Simulation summary

Task: estimate the r2SCAN result for an In atom (bonded to 5 O; 3.86 Å from the defect) at interstitial H (charge -1; as a hydroxyl; nearest metals Ga at 2.5 Å, In at 2.6 Å, Ga at 2.8 Å, In at 3.2 Å and In at 3.3 Å) in amorphous In-Ga oxide (In:Ga = 1:1) (remark: not checked against measurements; a learned potential made the glass; metals trap two of the electrons, and in HSE06 such forms are almost never as stable as charge +1; without the cell's charged background, about 0.2 eV higher per unit of positive charge; with the core hole its sign may differ).
Answer: initial-state In 1s binding-energy shift (relative to its element's mean in the defect-free film) -0.06 eV and initial-state In 1s binding-energy shift (relative to the same atom without the defect) -0.13 eV

Task: estimate the optB88-vdW//rev-vdW-DF2 result for WOI/W(110) (remark: the same calculation in rev-vdW-DF2 missed its lab check on binding energies).
Answer: harmonic free energy of adsorption at 10 Pa (200 °C) -5.30 eV, harmonic free energy of adsorption at 10 Pa (300 °C) -4.99 eV and harmonic free energy of adsorption at 10 Pa (400 °C) -4.69 eV

Task: estimate the r²SCAN ΔSCF on r²SCAN+rVV10 geometries result for an O atom (in OH; bonded to H, and to Hf of the surface; accepting an H bond from O) of reacted H2O (split into OH (on Hf) and H (on O)) on bare monoclinic HfO2(-111) (coverage 0.76 per nm²) (remark: its lab check passed, but had no case like this; other products may be lower).
Answer: core-level O 1s binding energy (from the vacuum level of the adsorbate-free surface, calibrated to one measured line) 536.11 eV, core-level O 1s binding-energy shift (relative to the substrate's own line) 0.62 eV, initial-state part of the O 1s shift (relative to the substrate's own line) -0.55 eV and final-state (screening) part of the O 1s shift (relative to the substrate's own line) 1.17 eV

Q: What does rev-vdW-DF2//r²SCAN+rVV10 give for the reaction Ru(dmbd)(CO)3 → Ru(dmbd)(CO)2* + CO (neutral ligand's displacement; dmbd = 2,3-dimethylbutadiene) on beta-Si₃N₄ (0001) surface, 6.0 NH₂/nm² + 6.0 NH/nm² (1.50 nm² surface cell) (remark: not checked against measurements)?
A: The adsorption energy before reaction (negative if bound) is -0.49 eV, the reaction energy (from the separated reactants to the separated products) is 0.56 eV, the reaction energy (from the separated reactants to the adsorbed products, before desorption) is 0.45 eV and the desorption energy of the gaseous product is 0.12 eV.